Simulation summary

Vanadium at the In position in ZnInGaO$_4$ (indium gallium zinc oxide) (space group R3m) was studied in r²SCAN, where its Bader charge of the V atom (defect charge +2) equals 2.38 e, its Bader charge of the V atom (defect charge +1) equals 2.24 e and its Bader charge of the V atom (defect charge 0) equals 1.96 e.